DFT results

DFT (r2SCAN) gives HfTa3N6 (space group P21/m, #11) a formation enthalpy of -1.38 eV atom⁻¹.

DFT-PBEsol gives L12 ScPt3 (211) a work function Φ of 4.61 eV.

DFT (r2SCAN) predicts that interstitial P in Zr3Al3C5 (space group P63/mmc) has a ΔM_tot of the cell on adding one P atom of 0.00 Bohr magnetons.

DFT (r2SCAN) gives La2Ir2Ga (010) (space group C2/c, #15) a work function Φ of 3.11 eV.

r2SCAN+rVV10 gives Bi2Mg4O9 (0001) (space group P-3c1, #165) a specific surface energy of 1.46 J/m^2.

r2SCAN+rVV10 predicts that PbFCl-type CaBrF (space group P4/nmm, #129) has a modulus of elasticity in shear of 23 GPa and a Young's modulus of elasticity of 55 GPa.

DFT (r2SCAN) gives Co4Ni5 (100) (space group I4/mmm, #139) a work function Φ of 4.58 eV.

DFT (r2SCAN) predicts that ZnAl2GeN4 (space group I-42m, #121) has an electron effective mass of 0.28 m₀.

DFT (r2SCAN) predicts that HfSn9O20 (space group C2/m, #12) has a K0 of 209 GPa.

DFT (r2SCAN) predicts that Zn3Mn2Ta4O16 (01-1) (space group P1, #1) (remark: may be polar) has a specific surface energy of 1.10 J/m^2.

DFT (r2SCAN) gives the (100) surface of BaZnGa3 (space group I4mm) a work function Φ of 3.47 eV.

a hydrogen-like model (on r2SCAN's band mass) predicts that a F interstitial defect in kesterite-type Cu2ZnGeTe4 (remark: a hydrogen-like estimate) has an EA − EV of 0.02 eV and a trap depth of the deepest defect level, relative to the nearest band edge of 0.02 eV.